DFT results

According to r²SCAN, CsRh₄Zn₂Si₂ (space group P4/mmm) has a net magnetization of 0.00 μB per atom.